First-principles data

Task: estimate the r²SCAN+rVV10 result for an N atom (bonded to 2 C and Sn; one of 2 alike) of intact adsorbed Sn(NMe2)4 on bare Pnma-NiSi(010) (shortest cell edge along b) (θ = 0.44 nm⁻²) (remark: the thin slab distorts; the surface is metastable, as it has a lower form; at best metastable, as a reacted form is lower).
Answer: N-C bond length (min) 1.44 Å, longest N–C bond length 1.45 Å, interatomic distance between bonded N and Sn atoms 2.07 Å and vertical distance above the highest heavy atom of the adsorbate-free surface 3.9 Å

Q: What does r²SCAN+rVV10 give for an N atom (in C4H12N2Si; bonded to 2 C and Si, and to Ir of the surface) of reacted SiH2(NMe2)2 (split into C4H12N2Si (on Ir) and 2 × H (on Ir)) on pristine Ir(111) (θ = 0.98 nm⁻²) (remark: other products may be lower)?
A: The N-C bond length (min) is 1.47 Å, the longest N–C bond length is 1.48 Å, the interatomic distance between bonded N and Si atoms is 1.82 Å, the nitrogen–iridium bond distance to the surface is 2.21 Å and the vertical distance above the highest heavy atom of the adsorbate-free surface is 2.3 Å.

Q: What does r²SCAN+rVV10 give for an N atom (bonded to 2 C and Sn, and to Si of the surface) of intact adsorbed Sn(NMe2)4 on F-terminated Si(100)-(2×1) (one F per dimer atom) (θ = 0.85 nm⁻²) (remark: at best metastable, as a reacted form is lower)?
A: The N-C bond length (min) is 1.47 Å, the longest N–C bond length is 1.49 Å, the interatomic distance between bonded N and Sn atoms is 2.29 Å, the nitrogen–silicon bond distance to the surface is 1.91 Å and the vertical distance above the highest heavy atom of the adsorbate-free surface is 0.2 Å.

Q: What does r²SCAN+rVV10 give for an N atom (in C6H18N3Zr; bonded to 2 C and Zr; one of 2 alike) of reacted Zr(NMe2)4 (split into C6H18FN3Zr (with F from the slab, on O and Si) and C2H6N (on Si)) on α-cristobalite SiO<sub>2</sub>(101) surface with 4.9 F atoms per nm² (θ = 0.61 nm⁻²) (remark: other products may be lower)?
A: The N-C bond length (min) is 1.44 Å, the longest N–C bond length is 1.45 Å, the interatomic distance between bonded N and Zr atoms is 2.01 Å and the vertical distance above the highest heavy atom of the adsorbate-free surface is 2.1 Å.